Q: What does DFT (r2SCAN) give for PdSc2Si3 (P6/mmm, No. 191)?
A: The d_NN(Si–Si) is 2.29 Å, the Pd–Si nearest-neighbor distance is 2.32 Å, the Sc–Si nearest-neighbor distance is 2.96 Å and the Sc–Pd nearest-neighbor distance is 2.97 Å.

Task: estimate the DFT (r2SCAN) result for Cu5Rh (R32, No. 155).
Answer: d_NN(Cu–Cu) 2.54 Å and Rh–Cu nearest-neighbor distance 2.56 Å

Q: What does DFT (r2SCAN) give for Cr5N4Ta3 (P4mm, No. 99)?
A: The Cr–N nearest-neighbor distance is 1.93 Å and the Ta–N nearest-neighbor distance is 2.14 Å.

Q: What does DFT (r2SCAN) give for CuNi3 (Pmmm, No. 47)?
A: The d_NN(Ni–Ni) is 2.44 Å and the d_NN(Cu–Cu) is 2.48 Å.

Q: What does DFT (r2SCAN) give for FeMn2Ta3 (P4/mmm, No. 123)?
A: The Ta–Mn nearest-neighbor distance is 2.63 Å and the Ta–Fe nearest-neighbor distance is 2.64 Å.

Task: estimate the DFT (r2SCAN) result for Ir2La2TiZr (Ibam, No. 72).
Answer: Ti–Ir nearest-neighbor distance 2.57 Å, Zr–Ir nearest-neighbor distance 2.70 Å and La–Ir nearest-neighbor distance 2.94 Å

Q: What does DFT (r2SCAN) give for AgGa2Al6 (C2/c)?
A: The Ag–Al nearest-neighbor distance is 2.60 Å, the d_NN(Ga–Ga) is 2.64 Å and the Ga–Al nearest-neighbor distance is 2.68 Å.

Q: What does DFT (r2SCAN) give for BiC2Hf4Se (P-6m2, No. 187)?
A: The Hf–C nearest-neighbor distance is 2.30 Å, the Hf–Se nearest-neighbor distance is 2.77 Å and the Hf–Bi nearest-neighbor distance is 3.09 Å.

Q: What does DFT (r2SCAN) give for PdSnTe (Pca21, No. 29)?
A: The Pd–Sn nearest-neighbor distance is 2.69 Å and the Pd–Te nearest-neighbor distance is 2.73 Å.

Q: What does DFT (r2SCAN) give for BaCa8Sr6 (R-3, No. 148)?
A: The d_NN(Ca–Ca) is 3.93 Å, the d_NN(Sr–Sr) is 4.12 Å and the Ba–Ca nearest-neighbor distance is 4.14 Å.

Q: What does DFT (r2SCAN) give for AlMn2Ta (P4/mmm, No. 123)?
A: The Mn–Al nearest-neighbor distance is 2.66 Å and the Mn–Ta nearest-neighbor distance is 2.66 Å.

Q: What does DFT (r2SCAN) give for AlAu4Sc2Zn (R-3m, No. 166)?
A: The Au–Al nearest-neighbor distance is 2.78 Å, the Sc–Au nearest-neighbor distance is 2.80 Å and the Au–Zn nearest-neighbor distance is 2.85 Å.